Calculated properties

r²SCAN gives CaLa2Cu4Si4 in Immm a zz component of the Ca electric-field-gradient tensor in its principal axis system of 0.68 ×10²¹ V/m², an asymmetry parameter of the electric field gradient at Ca of 0.05, an absolute value of the nuclear quadrupole coupling constant of calcium of 0.675 MHz, a frequency of the uppermost Ca NQR line of 0.145 MHz, a zz component of the La electric-field-gradient tensor in its principal axis system of -5.26 ×10²¹ V/m² and an asymmetry parameter of the electric field gradient at La of 0.03.